First-principles data

With PBEsol, we obtain for the Pd-Al compound PdAl₆ (space group P4/mmm) a near-Fermi-level density of states (DOS, window half-width ≈ 0.2 eV) of 0.413 states/eV per atom.

With r²SCAN+rVV10, we obtain for calcium hafnium molybdenum oxide (Ca₂HfMoO₆) (space group Fm3̄m) (remark: doubtful: a missing or small moment may come from starting with too little spin, or none) a near-Fermi-level density of states (DOS, window half-width ≈ 0.2 eV) of 0.434 states/eV per atom.

Calculations on the Sc-Ir-Co compound Sc₄IrCo₃ (space group P4/mmm) with r²SCAN (remark: doubtful: the average over energy may be far from the value at the Fermi level itself, and can even change the other way) yield a near-Fermi-level density of states (DOS, window half-width ≈ 0.2 eV) of 0.376 states/eV per atom.

Calculations on the Co-Ni-Cu compound Co₅NiCu (space group I4mm) with BEEF-vdW yield a near-Fermi-level density of states (DOS, window half-width ≈ 0.2 eV) of 1.028 states/eV per atom, an electron spin polarization in an energy window around EF of -71.95 % and a maximum local spin moment of 1.655 μB.